Simulation summary

At the r²SCAN+rVV10 level, Li+V co-substituted AlN in the zinc blende structure (cation site fractions: Li 4.17%, V 4.17%) (zero external stress, random alloy modelled by one Al44Li2V2N48 SQS) (remark: not checked against measurements; a structure has almost no gap, so the k-mesh may be too coarse) shows an energy difference from the wurtzite phase, E − E_wurtzite of 78.9 meV per formula unit. At the PBEsol level, layered hexagonal AlN (layers constrained to be planar) with 33.3% of the cations replaced by Sc atoms that fill adjacent basal planes one after another (σ = 0, Al32Sc16N48 supercell) (remark: not checked against measurements) shows an energy difference from the wurtzite phase, E − E_wurtzite of 36.0 meV per formula unit.